{"compound": "ZrMoN2 (zirconium molybdenum nitride)", "space_group": "No. 187", "system": "under biaxial strain of +1% in the (10-10) plane", "method": "PBEsol", "DOS within ~0.2 eV of EF [states/eV per atom]": 0.500, "ΔE vs. the undeformed cell [meV per atom]": 3.136, "mean in-plane stress (negative in compression) [GPa]": 4.863}